First-principles data

rutile WO₂, (100) surface plane, film thickness 12.5 Å by DFT (PBE) -> electronic density of states near the Fermi level (within about 0.2 eV) 0.302 states/eV per atom